Calculated properties

Si at the Σ17 (530)[001] symmetrical tilt grain boundary in body-centred cubic Mo, solute coverage of one atom per 0.87 nm² by RPBE (remark: the same calculation in r2SCAN missed its lab check) → segregation energy from a substitutional site in bulk Mo (negative if bound) (most stable site) -0.57 eV
INT2 for Si–Ge bond cleavage in Si(GeH₃)₂(OH)-GeH₃ (SiGe cluster model) by aqueous OH⁻, 3 further explicit waters, etchant at 1 mol/L, associative path; at this point: with the bond broken and a new group on the center by ωB97M-V/SMD//B3LYP-D4 → intrinsic atomic orbital charge on the central Si 1.12 e, intrinsic atomic orbital charge on the leaving Ge -0.37 e
one Mg adatom on Stone-Wales-defective free-standing graphene, at its adsorption site by r²SCAN+rVV10 (remark: this method missed its lab check) → distance from the sheet's mid-plane 2.00 Å
Y6Pt13Al4 in Im-3m, r2SCAN structure by PBEsol + Boltzmann transport with a constant relaxation time (remark: the same calculation in r2SCAN missed its lab check on Hall coefficients for a constant mean free path) → ordinary weak-field Hall coefficient at 295 K (negative if electron-like) 1.61 ×10⁻¹⁰ m³/C
amorphous form of In₂O₃, O atom (bonded to 4 In at 2.10 to 2.21 Å), quenched sample no. 1, free of defects by r²SCAN (remark: such values missed their lab check; a learned potential made the glass) → quadrupole coupling C_Q of ¹⁷O 2.09 MHz, field-gradient asymmetry η 0.43
amorphous oxide with a metal composition of In:Ga:Zn = 3:1:1, O atom (bonded to 1 In, 1 Ga and 1 Zn at 1.81 to 2.20 Å), quenched sample no. 2, free of defects by LAK on r²SCAN geometries (remark: such values missed their lab check; a learned potential made the glass) → quadrupole coupling C_Q of ¹⁷O -3.32 MHz
hcp Ru(10-10) with a flat, clean surface, as-cut d12 = 0.78 Å, 92 Å² surface cell by r²SCAN + Boltzmann transport (remark: this method missed its lab check) → diffuseness 1 - p of electron scattering (share of drift momentum lost, 0 if specular) 0.454, added resistivity times thickness per surface of a thick film (averaged over current directions) 3.07 μΩ cm nm, added resistivity times thickness per surface of a thick film (current along [1-210]) 3.34 μΩ cm nm, added resistivity times thickness per surface of a thick film (current along [0001]) 2.77 μΩ cm nm, diffuseness 1 - p of electron scattering (share of drift momentum lost, 0 if specular) (before relaxation) 0.388, added resistivity times thickness per surface of a thick film (if it were fully diffuse) 6.76 μΩ cm nm
CH₂NC on Al/Ir-terminated IrAl(110) by rev-vdW-DF2 → shortest bond from adsorbate C to surface Ir 1.92 Å, shortest bond from adsorbate C to surface Al 2.54 Å, longest C-N bond length within the adsorbate 1.46 Å, C-H bond length within the adsorbate 1.10 Å
bare β-Si3N4(0001), surface N atom (bonded to H and 2 Si; 0.3 Å below the adsorbate-free surface's top heavy atom) beside reacted MeOH (split into CH3O (on Si) and H (on N)), coverage 0.67 per nm² by r²SCAN on r²SCAN+rVV10 geometries (remark: the surface is metastable, as it has a lower form; other products may be lower) → Bader charge of N (ground state) -1.97 e, Bader charge of N (with the core hole, counting its charge) -1.56 e
aqueous cleavage of the Si-O bond of Si(CH2Cl)(OH)2-OSiH3 (a cluster model of a low-k film or a silane's monolayer) by water (helped by H3PO4), explicit solvation by 3 further H2O, 1 mol dm⁻³ etchant, by an associative mechanism by LC-ωPBE-D3(BJ)/SMD//B3LYP-D4 (remark: this method missed its lab check; the change with temperature is unreliable) → log10 of the Eyring rate per bond in s⁻¹ (80 °C, 1 mol/L of etchant) -2.2, log10 of the Eyring rate per bond in s⁻¹ (160 °C, 1 mol/L of etchant) -1.6
the aqueous cleavage of the Ge-H bond of GeH(SiH3)F-H (a cluster model of SiGe) by water, 3 further explicit waters, in pure water, associative path by ωB97M-V/SMD//B3LYP-D4 (remark: this method missed its lab check) → Gibbs energy of the reactant complex relative to the separated reactants (25 °C) 18.4 kJ/mol, Gibbs energy of the intermediate relative to the separated reactants (adduct, 25 °C) 16.8 kJ/mol, Gibbs energy of the second transition state relative to the separated reactants (Ge-H breaks and 4 H transfers, 25 °C) 137.7 kJ/mol, Gibbs energy of the product complex relative to the separated reactants (25 °C) 2.9 kJ/mol
gaseous NbCl5, name: niobium pentachloride by ωB97M-V without VV10//ωB97X-D3(BJ) (remark: not checked against measurements) → mean static electronic polarizability 17.8 Å³
free pair of neutral silicon and strontium atoms, lowest-energy state found, classical scattering from the repulsive branch, as a function of c.m. collision energy by scalar-relativistic LDA (remark: not checked against measurements) → momentum-transfer cross section (at 100 eV) 3.93 Å², momentum-transfer cross section (at 300 eV) 2.24 Å², momentum-transfer cross section (at 1000 eV) 1.06 Å², momentum-transfer cross section (at 3000 eV) 0.496 Å²
single sulfur atom on a perfect, unsupported hexagonal SiO₂ double layer, at the transition state for permeation by r²SCAN+rVV10 → distance from the sheet's mid-plane 1.84 Å, Bader charge of S -0.13 e, magnetic moment in the PAW sphere of S 1.07 μB, shortest distance from the guest S to the sheet's O 2.71 Å, shortest distance from the guest S to the sheet's Si 3.07 Å, largest displacement of an atom of the sheet 0.09 Å
bare Cu(111) surface, tetrakis(dimethylamido)hafnium adsorbed on a full inhibitor layer of acetic acid (bound by AcOH → C2H3O2* + ½ H2; 6.7 per nm²), less one molecule per cell,, supercell area 1.48 nm², p_gas = 10 Pa by transition-state theory on r²SCAN+rVV10 (remark: not checked against measurements; with estimated vibrations) → log10 of the equilibrium fractional coverage by the intact molecule, ignoring reactions (250 °C) -7.5
the aqueous cleavage of the Si-Ge bond of SiH2(OH)-Ge(GeH3)3 (a cluster model of SiGe) by water, 3 further explicit waters, in pure water, direct path with no adduct by ωB97M-V/C-PCM//B3LYP-D4 (remark: this method missed its lab check; the change with temperature is unreliable; ωB97M-V's barriers for Ge and SiGe are far above those from measured etch rates) → log10 of the Eyring rate per bond in s⁻¹ (80 °C, in pure water) 2.6, log10 of the Eyring rate per bond in s⁻¹ (160 °C, in pure water) 3.0
MFM capacitor at V = 0 (film: Pca21 Hf₀.₅Zr₀.₅O₂ (001), both electrodes: TiN (111) with Ti termination), 8 cation planes thick, ordered alloy, rock-salt TiN strained to fit the film, abrupt single-domain model, polarization counted from cubic fluorite, with 1/6 O removed for each outermost cation at its top interface, polarized toward the top interface, at the interface that the polarization points away from by r²SCAN+rVV10 (remark: not checked against measurements) → areal density of contacts from the film's O to the electrode's Ti 22.7 per nm², shortest length of contacts from the film's O to the electrode's Ti 2.06 Å, mean length of contacts from the film's O to the electrode's Ti 2.16 Å, areal density of contacts from the film's Zr to the electrode's Ti 13.9 per nm², shortest length of contacts from the film's Zr to the electrode's Ti 2.89 Å, mean length of contacts from the film's Zr to the electrode's Ti 3.46 Å
formation of cyclo[C(C)CCHCHCH]* and H* from cyclo[C(C)CHCHCHCH]* on the Rh(111) facet by optB88-vdW//rev-vdW-DF2 (remark: the same calculation in rev-vdW-DF2 missed its lab check) → activation barrier from the adsorbed reactant 1.13 eV
zinc blende GaN with Sc on 58.3% of the cation sites, stress-free, one quasi-random Sc28Ga20N48 cell by r²SCAN (remark: not checked against measurements) → energy relative to the wurtzite phase 119.3 meV per formula unit
CH₃N(CH₃)CH₂CHNCH₃ on Ni/Si-terminated NiSi(111) by detailed balance with unit sticking on RPBE//rev-vdW-DF2 (remark: the same calculation in rev-vdW-DF2 missed its lab check on binding energies) → log10 of the desorption rate constant in s⁻¹ (200 °C) 10.3, log10 of the desorption rate constant in s⁻¹ (300 °C) 12.0, log10 of the desorption rate constant in s⁻¹ (400 °C) 13.2
polar orthorhombic (Pca21) Hf₀.₅Zr₀.₅O₂ with Y on 6.25% of the cation sites and compensating vacancies on 1.56% of the O sites, (111) film with εxx = εyy = +3% in the film plane, one Hf₁₅Zr₁₅Y₂O₆₃ SQS supercell, homogeneous reversal, former spacer layers carrying the polarization afterwards and former polar layers acting as spacers by r²SCAN+rVV10 (remark: the band's highest image may be no saddle) → volume per cation site (at the transition state) 35.21 Å³, calculated band gap (at the transition state) 3.92 eV
gaseous Zn(OtBu), name: (tert-butoxo)zinc by PBE0-D3(BJ)//ωB97X-D3(BJ) (remark: not checked against measurements) → vertical ionization energy 8.11 eV, vertical electron affinity 1.39 eV, adiabatic electron affinity 1.61 eV, anion vertical detachment energy 1.82 eV
pristine Ir(111), I atom (in HfI3; bonded to Hf, and to Ir of the surface; one of 3 alike) of reacted HfI4 (split into HfI3 (on Ir) and I (on Ir)), 0.98 nm⁻² coverage by r²SCAN on r²SCAN+rVV10 geometries (remark: other products may be lower) → Bader charge of I (ground state) -0.36 e, Bader charge of I (with the core hole, counting its charge) 0.03 e, adsorbate's gain of Bader electrons with the core hole (which overstates the charge transfer) 0.76
(100)-oriented dinickel silicide surface in #62, outer planes as cut: Ni/Si/Si/Ni at depths of 0.0/0.2/0.6/0.8 Å, axes: 5.0 × 3.7 × 7.0 Å by RPBE//rev-vdW-DF2 (remark: not checked against measurements) → surface energy (at mid-range chemical potentials) 1.64 J/m²